{"formula": "Ga5RhZr3", "sg": "No. 189", "xc": "PET-OMat-S (machine-learned potential)", "remark": "without LO-TO splitting", "highest zone-center phonon [cm⁻¹]": 231}
{"formula": "antiperovskite Ca3OSn", "sg": "No. 221", "case": "Cl_Sn defect, on 1 of 7 sublattice sites", "xc": "HSE06", "remark": "doubtful: it includes the strain energy of another functional's geometry", "substitution energy [eV]": 2.00}
{"formula": "La8AgCu2", "sg": "C2/m", "xc": "PET-OMAD-S (machine-learned potential)", "volume [Å³ per atom]": 27.9}
{"formula": "MgO6Sn3Zn2", "sg": "No. 25", "case": "neutral Vac_Sn defect (site 1 of 2), vs. pure elements, 24 atoms/cell", "xc": "rev-vdW-DF2", "formation energy [eV]": 2.56}